Calculated properties

wurtzite gallium nitride (space group P6$_{3}$mc, No. 186), Cd$_{\mathrm{Ga}}$–In$_{\mathrm{Ga}}$ pair, charge 0, spin 1/2, about Cs symmetry, nucleus: Ga with 4 N at 1.93 to 1.95 Å, 1.95 Å from the atom with the most spin, mean of 2 alike / r2SCAN on HSE06 geometries / C$_{Q}$(⁶⁹Ga): 11.4 MHz / integrated spin magnetization in the atom's Voronoi volume: -0.004 electrons
beta-gallium oxide (space group C2/m, No. 12), Be$_{\mathrm{Ga}}$–In$_{\mathrm{Ga}}$ pair, charge +1, spin 1, on the Ga site with 4 O at a mean 1.84 Å and the Ga site with 6 O at a mean 2.00 Å, about C1 symmetry, nucleus: Ga with 6 O at 1.91 to 2.11 Å, 4.19 Å from the atom with the most spin / DD-PBE0 on HSE06 geometries (remark: the sign means little, as η is near 1) / C$_{Q}$(⁶⁹Ga): 16.0 MHz